Computed values

CaScCo4Si4 [P4/mmm] | DFT-r2SCAN | width of the clear window above the lowest plasmon: 0.00 eV | width of the hyperbolic range of photon energy: 0.00 eV | chroma C*: 6 | lightness L*: 70 | redness a*: 6 | yellowness b*: -1